DFT results

Compound & Symmetry & Case & Method & Strain energy [meV per atom] & Average in-plane stress (tensile positive) [GPa] \\
\hline
Pb2 S3 Sn1 & Immm & +0.5% (010) biaxial strain & PBEsol & 0.619 & 0.784 \\